Computed values

At the r2SCAN meta-GGA level, Pb<sub>3</sub>Zr<sub>6</sub>C<sub>4</sub> (P-6m2) shows a ΔE<sub>f</sub> of -0.81 eV per atom. According to r2SCAN meta-GGA, L12 MgAg3 (Pm-3m) has a ΔE<sub>f</sub> of -0.12 eV per atom. At the r2SCAN meta-GGA level, the (11-22) facet of Cu<sub>3</sub>Mg<sub>2</sub>Si (P6<sub>3</sub>/mmc) shows a work function φ of 4.21 eV. At the r2SCAN meta-GGA level, GdAsO<sub>4</sub> (P4/nbm) shows a magnetic moment of 0.00 μB per atom. According to HSE06 hybrid DFT, InCd<sub>2</sub>CuS<sub>4</sub> (I-42m) has a computed band-gap energy of 1.47 eV. At the r²SCAN+rVV10 level, wurtzite BeSe shows a ρ<sub>calc</sub> of 4.25 g/cc, an energy relative to competing phases of 8 meV atom⁻¹ and an E<sub>coh</sub> of 4.23 eV per atom. When BeSe (F-43m) is measured, the cohesive energy is 725 kJ/mol (heats of formation). When BeSe (sphalerite, F-43m) is measured, the density is 4.315 g/cm³. According to HSE06 hybrid DFT, ZnHfN2 (P3m1) (carriers: holes) has a hole mass m<sub>h</sub> along the lowest-mass direction with the HSE06 hybrid functional of 0.45 m_e, a maximum effective mass of holes over all directions with the HSE06 hybrid functional of 1.62 m_e, an assured hole density-of-states effective mass (HSE06) of 0.61 m_e, a p-type Fermi surface complexity factor calculated with the HSE06 hybrid functional of 1.1, an assured N<sub>v</sub>*K* for holes (HSE06) of 1.1 and a minimum vertical separation between the two highest valence bands near the VBM (HSE06) of 0.09 eV. According to HSE06 hybrid DFT, Mo<sub>2</sub>HgTe<sub>4</sub> (P-6m2) has a computed direct band gap of 1.25 eV and a computed band gap with SOC of 0.97 eV. At the r2SCAN meta-GGA level, MoCaS<sub>4</sub> (C2/m) shows a magnetic moment of 0.00 μB per atom. At the r2SCAN meta-GGA level, the (021) surface of HfTa (Cmmm) shows an E<sub>surf</sub> of 1.95 J/m². According to r2SCAN meta-GGA, MoVAgTeO<sub>8</sub> (C2) has an atomic volume of 13.5 Å³/atom. At the r2SCAN meta-GGA level, Al<sub>3</sub>FeNbSc (P-3m1) shows a largest atom-resolved magnetic moment of 2.52 Bohr magnetons, a magnetisation μ<sub>0M</sub> of 0.10 T, a magnitude of the spin polarisation P at the Fermi energy of 11 % and an E(lowest non-FM order) − E(FM) of -53 meV per magnetic atom. At the r2SCAN meta-GGA level, the (11-20) facet of Be<sub>3</sub>Cu (R3m) shows an E<sub>surf</sub> of 2.35 J/m². According to r2SCAN meta-GGA, Rb<sub>2</sub>Si<sub>4</sub>O<sub>9</sub> (P6<sub>3</sub>/m) has a ρ<sub>calc</sub> of 3.77 g/cc, an energy relative to competing phases of 6 meV atom⁻¹ and an E<sub>coh</sub> of 5.90 eV per atom. When Rb2Si4O9 (amorphous) is measured, the density is 2.862 g/cm³. At the HSE06 hybrid DFT level, InMg<sub>4</sub>SbTe<sub>4</sub> (P2<sub>1</sub>) shows a magnetic moment of 0.00 μB per atom. At the r2SCAN meta-GGA level, NiCs<sub>2</sub>O<sub>4</sub> (Pnma) (element: O, face: (0 1 0)) shows an E<sub>f</sub>(V_O) at the surface of -0.46 eV. At the r²SCAN+rVV10 level, Y<sub>2</sub>Lu<sub>2</sub>C<sub>3</sub> (I-4) shows an atomic volume of 16.4 Å³/atom. At the r2SCAN meta-GGA level, a neutral vacant Ca site in BiAlAgY<sub>4</sub>Ca (Fmmm) shows a net moment change per monovacancy (ΔM<sub>vac</sub>) of 0.00 Bohr magnetons. At the r²SCAN+rVV10 level, ReVCr<sub>22</sub>O<sub>72</sub> (Cm) shows a magnetic moment of 0.00 μB per atom. At the r2SCAN meta-GGA level, Mn2CoAu (P4/nmm) shows a shear modulus μ of 60 GPa and a tensile modulus of 156 GPa. According to r2SCAN meta-GGA, Rb<sub>3</sub>BO<sub>3</sub> (R-3c) has an atomic volume of 20.3 Å³/atom. According to r2SCAN meta-GGA, Cr5Se8 (C2/m) has a shear modulus μ of 25 GPa and a tensile modulus of 62 GPa. At the r2SCAN meta-GGA level, a neutral Hf vacancy in Y2HfS5 (C2/m) shows a net moment change per monovacancy (ΔM<sub>vac</sub>) of 0.00 Bohr magnetons. According to r2SCAN meta-GGA, AuTlS<sub>2</sub> (P42<sub>1</sub>2) has a compression modulus of 28 GPa. At the r2SCAN meta-GGA level, SnIn<sub>2</sub>S<sub>4</sub> (Pnma) shows a magnetic moment of 0.00 μB per atom. According to r2SCAN meta-GGA, AlB<sub>4</sub>C<sub>6</sub>N<sub>2</sub> (Amm2) has a ρ<sub>calc</sub> of 2.01 g/cc, an energy relative to competing phases of 193 meV atom⁻¹ and an E<sub>coh</sub> of 6.74 eV per atom. At the r²SCAN+rVV10 level, Al<sub>6</sub>Rb<sub>7</sub>Si<sub>6</sub> (I4mm) shows an atomic volume of 32.8 Å³/atom. According to r²SCAN+rVV10, BiNaSe<sub>2</sub> (I4<sub>1</sub>/amd) has a ΔE<sub>f</sub> of -0.83 eV per atom. At the r²SCAN+rVV10 level, Cd<sub>3</sub>TeSe<sub>2</sub> (Fdd2) shows a hydrogenic donor binding energy of 12.3 meV, an a<sub>B</sub>* of a hydrogen-like donor of 57.3 angstrom and an effective static dielectric constant seen by a point charge of 10.2. According to r2SCAN meta-GGA, Na<sub>2</sub>CN<sub>2</sub> (C2/m) has a compression modulus of 48 GPa. According to r2SCAN meta-GGA, Ti<sub>3</sub>CrN<sub>4</sub> (Pm-3m) has a ρ<sub>calc</sub> of 5.59 g/cc, an energy relative to competing phases of 20 meV atom⁻¹, an E<sub>coh</sub> of 6.24 eV per atom and a N(E<sub>F</sub>) of 0.38 per eV per atom. According to r²SCAN+rVV10, the (110) facet of BeBa<sub>5</sub>B<sub>2</sub>N<sub>6</sub> (P4/mmm) has an E<sub>surf</sub> of 1.02 J/m².